First-principles data

## MgO in Fm-3m, Sr on Mg's site, neutral
PBEsol results
nearest-neighbor Sr–O distance (6 O atoms): 2.27 Å
Sr–O bond-stretching force constant (6 nearest O neighbours): 7.0 eV/Å²

## PtAl in P213, free-standing 0.95 nm diameter [100] nanowire, 24 atoms per repeat, as Al12Pt12, 300 K, current along the wire
PBEsol on rescaled r²SCAN geometries results
remark: not checked against measurements; very sensitive to the Fermi level
Sharvin conductance: 2.85 G₀
ballistic conductance per unit area: 0.310 ×10¹⁵ S/m²
ratio of ballistic conductance per cross-sectional area to that of the bulk: 1.49
bulk-normalized conductivity (CRTA, same τ as bulk): 0.670

## a free-standing (-101) film of 8 cation layers cut from monoclinic (P21/c) Hf0.5Zr0.5O2, Hf and Zr in alternate planes, 2×1 cell, bare
r²SCAN+rVV10 results
remark: not checked against measurements; the k-mesh can miss a band edge
two-surface average ionization energy (IE): 6.75 eV
mean of the top- and bottom-surface EAs: 2.15 eV
theoretical band gap (counting any surface states): 4.60 eV

## gas-phase dissociative ionization e⁻ + InMe3(C2H4) → InMe3 + C2H4⁺ + 2 e⁻
ωB97M-V//ωB97X-D3(BJ) results
remark: not checked against measurements
E_th (thermochemical, 0 K): 10.51 eV

## bare W(100), one impact of a neutral 15 eV He atom, incident along the normal, on a line that passes 1.65 Å from W at the top and 1.80 Å from W at the top, slab at 0 K, at the moment of the greatest force on the projectile
RPBE on r²SCAN geometries results
remark: not checked against measurements; one trajectory, not a mean
potential energy V (zero for the slab at rest with the projectile far away): 14.57 eV

## hydroxylated wurtzite ZnO(0001), with 5.6 bridging OH per nm², surface Zn atom (bonded to 4 O; 1.2 Å below the adsorbate-free surface's top heavy atom; one of 3 alike) beside reacted AlMe2Cl (split into C2H6Al (on O) and Cl (on Zn)), coverage 0.92 per nm²
PBEsol ΔSCF on r²SCAN+rVV10 geometries results
remark: its lab check passed, but had no case like this; the slab has an unscreened polarization field; the slab's own field lowers the top's lines by roughly 0.2 eV against the substrate's; other products may be lower
binding energy offset of the zinc 2p3/2 photoemission peak from the substrate's own peak: 0.39 eV

## beta-trisilicon tetranitride in P6_3/m, (Al_Si–O_i) defect complex, charge 0, spin 1/2, about C1 symmetry, nucleus: Si with 4 N at 1.72 to 1.74 Å, 3.07 Å from the atom with the most spin
r²SCAN on HSE06 geometries results
integrated spin magnetization in the atom's Voronoi volume: 0.000 electrons

## low-density amorphous structure of InGaZnO4 at 5.24 grams per cubic centimetre, O atom (bonded to 1 In, 1 Ga and 1 Zn; 3.31 Å from the defect) at interstitial H (charge +1; as a hydroxyl; nearest metals Zn at 2.4 Å, In at 2.6 Å, In at 2.9 Å, In at 3.1 Å and Ga at 3.2 Å)
LAK on r²SCAN geometries results
remark: such values missed their lab check; a learned potential made the glass
C_Q(¹⁷O): 4.53 MHz

## process NbOF3(g) + e⁻ → NbOF2(g) + F⁺(g) + 2e⁻
CCSD(T)//ωB97X-D3(BJ) results
remark: not checked against measurements; some of this molecule's thresholds have a large triples correction
E_th (thermochemical, 0 K): 23.54 eV

## bare RuAl(110) surface, C atom (bonded to 3 H and Pt, and to Ru of the surface) of intact adsorbed Pt(MeCp)Me3, coverage 1.00 per nm²
r²SCAN+rVV10 results
remark: partly dissociated, with a bond stretched by over 18%; at best metastable, as a reacted form is lower
min. C-H bond distance: 1.09 Å
C-H bond length (max): 1.19 Å
length of the C–Pt bond: 2.09 Å
C–Ru(surf) bond length: 2.30 Å
height above the topmost non-hydrogen atom of the adsorbate-free surface: 2.5 Å

## aluminium nitride (AlN), C_N, net spin 0 μB at charge +3 and 1 μB at charge +2
HISS results
remark: one charge is never the lowest (negative U); a lower electronic state was found; the spin is unsure; such barriers missed their lab check, and real ones can be far lower
classical hole trapping barrier from configuration-coordinate potential energy curves, defect charge +2 before capture: 0.07 eV
E_b (Marcus), hole capture, q = +2: 0.06 eV

## bare Ru(0001), reaction HfCp(NMe2)3 → Hf(C5H5)(NMe2)2* + NMe2* (HfCp(NMe2)3 = (cyclopentadienyl)tris(dimethylamido)hafnium) at a full inhibitor layer of acetylacetone (enol) (bound by Hacac → C5H7O2* + ½ H2; 2.5 per nm²), 1.57 nm² cell, gas at 10 Pa
transition-state theory on optB88-vdW//r²SCAN+rVV10 results
remark: not checked against measurements; an unconfirmed saddle; the inhibitors move aside, over an unknown barrier; with estimated vibrations
log10 of the first-order rate constant for reaction of the adsorbed species, in s⁻¹, at 250 °C: -17.2

## Si2H6(ads) → 2 SiH3(ads) on Mo(110) with 5.3 preadsorbed Cl atoms per nm², 1.12 nm² cell
harmonic transition-state theory on rev-vdW-DF2 results
remark: this method missed its lab check on clean surfaces' barriers; the layer rearranges into a higher form than its reference, and a lower one may exist
log10(k_rev/s⁻¹) at 300 °C, per site at unit coverages: 1.7
log10(s_r) at 300 °C, with s_r the reactive sticking coefficient without blocking by the layer: 0.0

## an O vacancy near the interface of amorphous Al2O3 on amorphous InGa3Zn2O8, 5.1 Å into the amorphous Al2O3 from interface 2, total charge +2, reaction: H in the O vacancy + H on a nearby anion → the vacancy + H2
HSE06 + transition-state theory with a kT/h prefactor results
remark: one path at one site in one model; the H2 is bound to the site; the reactants have a lower arrangement; not checked against measurements
log10 of the forward rate constant (s⁻¹) from the ZPE-corrected barrier at 125 °C: 5.1
log10 of the forward rate constant (s⁻¹) from the ZPE-corrected barrier at 400 °C: 8.5

## cerium-doped tetragonal-phase ZrO2 (P42/nmc), doping level 6.25% of cation sites, clamped to the polar phase's (001) plane at 0% biaxial strain, in its own lowest orientation, one quasi-random Zr30Ce2O64 cell
r²SCAN+rVV10 results
Q_Bader(Ce), mean: 2.42 e
Q_Bader(Zr), mean: 2.69 e
Q_Bader(O), mean: -1.34 e

## wurtzite ZnO with Mg on 75% of the cation sites, stress-free, one quasi-random Mg36Zn12O48 cell, uniform polarization reversal through the layered hexagonal structure
LDA results
switched charge density along c divided by two (P_s): 78.3 μC/cm2